{"compound": "intermetallic LuCu2Al", "space_group": "R-3m, No. 166", "method": "r2SCAN", "magnetization M [Bohr magnetons per atom]": 0.00}
{"compound": "intermetallic Pd2AuSn6", "space_group": "Immm, No. 71", "method": "r2SCAN", "mean atomic volume [Å³ per atom]": 23.5}
{"compound": "cubic Laves phase LaAl2", "space_group": "Fd-3m", "method": "BEEF-vdW", "density [g/cc]": 4.76, "DOS at EF [per eV per atom]": 0.68, "experiment": "density = 4.74 g/cm³ (X-ray density)"}
{"compound": "chalcopyrite silver indium telluride", "method": "HSE06", "calculated minimum direct band gap [eV]": 0.99, "density [g/cc]": 5.80, "formation energy with respect to competing phases [meV/atom]": -63, "experiment": "smallest direct gap = 1.12 eV (300 K, absorption), density = 6.12 g/cm³ (chalcopyrite, X-ray)"}
{"compound": "tetragonal cesium azide", "space_group": "I4/mcm, No. 140", "method": "a fit to the RPA's screening (on r2SCAN's bands)", "screening wave vector [Å⁻¹]": 1.29}
{"compound": "intermetallic GdRuBe4", "space_group": "P-6m2, No. 187", "method": "r2SCAN", "maximum local magnetic moment [Bohr magnetons]": 7.15, "saturation magnetic polarisation Js [T]": 1.17, "magnitude of the spin polarisation P at the Fermi energy [%]": 25, "magnetic energy difference ΔE = E_other − EFM (lowest-energy other order) [meV per magnetic atom]": 27}
{"compound": "rubidium rhenium fluoride (Rb2ReF6)", "space_group": "Fm-3m, No. 225", "method": "r2SCAN", "maximum local magnetic moment [Bohr magnetons]": 1.46, "saturation magnetic polarisation Js [T]": 0.00, "magnetic energy difference ΔE = E_other − EFM (lowest-energy other order) [meV per magnetic atom]": -1}
{"compound": "lanthanum palladium silicide (LaPdSi3)", "space_group": "I4mm, No. 107", "method": "r2SCAN+rVV10", "ΔHf [eV atom⁻¹]": -0.74}